We ran MACE-MPA-0 (machine-learned potential) on In3GaP2As2 (Cm) (-0.5% uniaxial strain along [010]) and found that its energy relative to the unstrained structure is 0.149 meV atom⁻¹ and its σ (uniaxial, tension positive) is -0.358 GPa.
We ran DFT-PBE on β-Mo₂O₈Zr (+2% uniaxial deformation along [100]) and found that its energy relative to the unstrained structure is 1.354 meV atom⁻¹ and its σ (uniaxial, tension positive) is 1.631 GPa.
When MgO₂Zn (C2/m) (+1% uniaxial deformation along [010]) is calculated with rigid-ion Morse (force field), the energy relative to the unstrained structure is 0.762 meV atom⁻¹ and the σ (uniaxial, tension positive) is 2.620 GPa.
We ran MACE-MPA-0 (machine-learned potential) on Ba₂Si₅Sn₃Sr₂ (Cm) (under biaxial strain of -3% in the (001) plane) and found that its energy relative to the unstrained structure is 5.789 meV atom⁻¹ and its mean in-plane normal stress in the tension-positive convention is -1.137 GPa.
When NiAgCu2 (P2) (+1.5% biaxial strain in the (001) plane) is calculated with SevenNet-0 (machine-learned potential), the energy relative to the unstrained structure is 3.673 meV atom⁻¹ and the mean in-plane normal stress in the tension-positive convention is 2.849 GPa.
We ran PBE+D3(BJ) on WSSe (R3m) (+0.75% biaxial strain in the (0001) plane) and found that its energy relative to the unstrained structure is 1.620 meV atom⁻¹ and its mean in-plane normal stress in the tension-positive convention is 1.936 GPa.
We ran CHGNet 0.3.0 (machine-learned potential) on In2PAs (Cm) (+1.6% biaxial strain in the (001) plane, other dimensions held) and found that its energy relative to the unstrained structure is 3.960 meV atom⁻¹ and its mean in-plane normal stress in the tension-positive convention is 1.351 GPa.
We ran PBE+D3 on CdCl₂ (R-3m) (under biaxial strain of +1% in the (0001) plane) and found that its energy relative to the unstrained structure is 0.803 meV atom⁻¹ and its mean in-plane normal stress in the tension-positive convention is 0.661 GPa.
When Al5BN6 (R3) (+2.4% uniaxial strain along [0001], other dimensions held) is calculated with PET-MAD-S 1.6+D3(BJ) (machine-learned potential), the energy relative to the unstrained structure is 6.275 meV atom⁻¹ and the σ (uniaxial, tension positive) is 8.831 GPa.
We ran DFT (LDA) on O₆Pb₂SnZr (I4mm) (under biaxial strain of -0.5% in the (001) plane) and found that its energy relative to the unstrained structure is 0.618 meV atom⁻¹ and its mean in-plane normal stress in the tension-positive convention is -1.414 GPa.
When BaSrHf2O6 (P4/mmm) (+2% uniaxial strain along [110]) is calculated with RPBE, the energy relative to the unstrained structure is 3.880 meV atom⁻¹ and the σ (uniaxial, tension positive) is 4.437 GPa.
When MgTe (P6₃mc) (+2% uniaxial deformation along [11-20]) is calculated with PET-OMat-S (machine-learned potential), the energy relative to the unstrained structure is 1.225 meV atom⁻¹ and the σ (uniaxial, tension positive) is 0.601 GPa.
We ran MACE-MPA-0+D3(BJ) (machine-learned potential) on Zr3HfO8 (Amm2) (+1.5% biaxial strain in the (001) plane) and found that its energy relative to the unstrained structure is 8.463 meV atom⁻¹ and its mean in-plane normal stress in the tension-positive convention is 7.751 GPa.
We ran AM05 on Al₄GaP₅ (I-4m2) (under biaxial strain of +0.5% in the (001) plane) and found that its energy relative to the unstrained structure is 0.416 meV atom⁻¹ and its mean in-plane normal stress in the tension-positive convention is 0.635 GPa.
We ran DFT (LDA) on AlIn₂P₂Sb (I-4m2) (under biaxial strain of +0.75% in the (001) plane) and found that its energy relative to the unstrained structure is 0.798 meV atom⁻¹ and its mean in-plane normal stress in the tension-positive convention is 0.647 GPa.
When Co₆NiPt (P-6m2) (under uniaxial strain of +2% in the [11-20] direction, other dimensions fixed) is calculated with EAM (force field), the energy relative to the unstrained structure is 3.548 meV atom⁻¹ and the σ (uniaxial, tension positive) is 4.880 GPa.
When delta-CuTi (+3.6% uniaxial deformation along [100]) is calculated with PET-OMat-S (machine-learned potential), the energy relative to the unstrained structure is -3.169 meV atom⁻¹ and the σ (uniaxial, tension positive) is -0.537 GPa.
We ran PET-OMAD-S (machine-learned potential) on beta-AlNi (-2% uniaxial deformation along [111]) and found that its energy relative to the unstrained structure is 4.344 meV atom⁻¹ and its σ (uniaxial, tension positive) is -6.097 GPa.
We ran rigid-ion Morse (force field) on cubic BaO₃Sn (Pm-3m) (under biaxial strain of +3% in the (111) plane) and found that its energy relative to the unstrained structure is 23.38 meV atom⁻¹ and its mean in-plane normal stress in the tension-positive convention is 8.499 GPa.
We ran MACE-MPA-0 (machine-learned potential) on CoFe₇ (Im-3m) (-2% uniaxial deformation along [110]) and found that its energy relative to the unstrained structure is 4.013 meV atom⁻¹ and its σ (uniaxial, tension positive) is -5.330 GPa.
When GeTeZr (P4/nmm) (under uniaxial strain of +2.4% in the [001] direction, other dimensions fixed) is calculated with PBE+D3(BJ), the energy relative to the unstrained structure is 3.925 meV atom⁻¹ and the σ (uniaxial, tension positive) is 2.742 GPa.
We ran DFT-PBE on Ba₄HfO₁₂Ti₂Zr (Amm2) (under biaxial strain of -1% in the (100) plane) and found that its energy relative to the unstrained structure is 2.381 meV atom⁻¹ and its mean in-plane normal stress in the tension-positive convention is -2.745 GPa.
When hexagonal Laves phase Al₂Hf (under biaxial strain of -0.8% in the (0001) plane) is calculated with PET-MAD-S 1.6 (machine-learned potential), the energy relative to the unstrained structure is 1.826 meV atom⁻¹ and the mean in-plane normal stress in the tension-positive convention is -2.184 GPa.
When Ag2NiSn (P4/nmm) (-4.5% biaxial strain in the (001) plane, other dimensions held) is calculated with DFT-PBEsol (remark: doubtful), the energy relative to the unstrained structure is 61.60 meV atom⁻¹.
When BiNb₆Sb (Pm-3) (under biaxial strain of -0.5% in the (001) plane) is calculated with PET-OMAD-S (machine-learned potential), the energy relative to the unstrained structure is 0.972 meV atom⁻¹ and the mean in-plane normal stress in the tension-positive convention is -1.660 GPa.
When Nb5O12 (C2) (-0.8% biaxial strain in the (100) plane) is calculated with DFT-PBE, the energy relative to the unstrained structure is 0.608 meV atom⁻¹ and the mean in-plane normal stress in the tension-positive convention is -0.785 GPa.
When 24R-CSi (under biaxial strain of -1.5% in the (0001) plane) is calculated with PET-MAD-S 1.6+D3(BJ) (machine-learned potential), the energy relative to the unstrained structure is 8.288 meV atom⁻¹ and the mean in-plane normal stress in the tension-positive convention is -8.907 GPa.
We ran PET-OMat-S (machine-learned potential) on RhRu₁₁ (Amm2) (under biaxial strain of -2.4% in the (010) plane) and found that its energy relative to the unstrained structure is 31.26 meV atom⁻¹ and its mean in-plane normal stress in the tension-positive convention is -15.81 GPa.
When pilsenite (Bi₄Te₃) (+3% (0001) biaxial strain, out-of-plane dimension fixed) is calculated with GFN1-xTB (tight binding), the energy relative to the unstrained structure is 23.73 meV atom⁻¹ and the mean in-plane normal stress in the tension-positive convention is 3.678 GPa.
When Cd2V2O7 (C2/m) (-2.4% biaxial strain in the (001) plane) is calculated with PET-MAD-S 1.6 (machine-learned potential), the energy relative to the unstrained structure is 4.395 meV atom⁻¹ and the mean in-plane normal stress in the tension-positive convention is -2.130 GPa.
When HfZrO4 (P-3m1) (+2.25% shear strain between [1-100] and [11-20]) is calculated with PBE+D3(BJ), the energy relative to the unstrained structure is 3.057 meV atom⁻¹ and the shear stress component is 3.099 GPa.
When Ni₄SiSn₃ (Pm) (+3% (010) biaxial strain, out-of-plane dimension fixed) is calculated with MACE-MPA-0 (machine-learned potential), the energy relative to the unstrained structure is 16.13 meV atom⁻¹ and the mean in-plane normal stress in the tension-positive convention is 5.029 GPa.